Simulation summary

crystal & space group & system & theory & remark & result \\
\hline
orthorhombic CrO3 & Ama2 & (001)-plane biaxial strain: -3.6%, cell clamped out of plane & r²SCAN+rVV10 & - & hole effective mass m_h* harmonically averaged over directions 2.047 m_e; energy relative to the unstrained structure 9.643 meV per atom; mean in-plane normal stress in the tension-positive convention -3.450 GPa \\
hexagonal WCoGe & P-62m & - & DFT-PBE & - & magnetization M 0.35 μ_B/atom \\
trigonal TiNiAl2 & P3m1 & - & DFT-PBE & doubtful & near-Fermi-level density of states (DOS, window half-width ≈ 0.2 eV) 0.528 states/eV per atom; ħω_p,c 1.618 eV \\
SnHfO3 & R-3 & -3% biaxial strain in the (0001) plane & rev-vdW-DF2 & - & a-axis lattice constant 5.251 Å; c lattice constant 21.09 Å; theoretical density 6.831 g/cm³; avg. NN distance r_NN 2.080 Å; smallest first-neighbour distance of oxygen 2.062 Å; longest O bond length in the first coordination shell 2.150 Å \\